First-principles data

At the GGA-PBEsol level, baddeleyite-type hafnium dioxide ((001) in-plane biaxial strain of -1.2%) shows an electron effective mass m* of 1.21 m_e. At the LDA level, Rb2TeCl3I3 (R3m) (on the lattice of Cs2TeCl3I3) shows an electron effective mass m* of 0.49 m_e.